First-principles data

- Ca2ScWO6 [C2/m]: r2SCAN avg. distance from Ca to its 5 NNs 2.415 Å